Simulation summary

P on In's site next to Si on In's site in zinc-blende InP (F-43m) (charge +1) was studied in r2SCAN meta-GGA (remark: such values missed their lab check, which had only other elements; one k-point can split like atoms by about 0.3 eV), where its ΔE<sub>B</sub>(P 2p) w.r.t. perfect bulk (initial-state approx., 1 atom, 4.3 Å from defect center) equals 0.72 eV, its ΔE<sub>B</sub>(P 2p) w.r.t. perfect bulk (initial-state approx., 1 atom, 4.4 Å from defect center) equals 0.46 eV, its ΔE<sub>B</sub>(In 3d) w.r.t. perfect bulk (initial-state approx., 1 atom, 4.6 Å from defect center) equals 0.38 eV, its initial-state In 3d BE shift vs. the perfect crystal (avg. of 2 atoms, 5.4 Å from defect center) equals 0.35 eV and its initial-state In 3d BE shift vs. the perfect crystal (avg. of 2 atoms, 5.5 Å from defect center) equals 0.26 eV.

A pair made of a vacancy on the phosphorus sublattice and a vacancy on the gallium sublattice in GaP (gallium phosphide) (in the q = 0 charge state) was studied in r2SCAN meta-GGA (remark: such values missed their lab check, which had only other elements; one k-point can split like atoms by about 0.3 eV), where its initial-state P 2p BE shift vs. the perfect crystal (avg. of 3 atoms, 2.7 Å from defect center) equals -0.92 eV, its initial-state Ga 2p BE shift vs. the perfect crystal (avg. of 3 atoms, 3.4 Å from defect center) equals 0.86 eV, its initial-state Ga 2p BE shift vs. the perfect crystal (avg. of 6 atoms, 4.0 Å from defect center) equals -0.28 eV, its initial-state Ga 2p BE shift vs. the perfect crystal (avg. of 3 atoms, 4.7 Å from defect center) equals -0.36 eV and its initial-state P 2p BE shift vs. the perfect crystal (avg. of 2 atoms, 4.9 Å from defect center) equals 0.40 eV.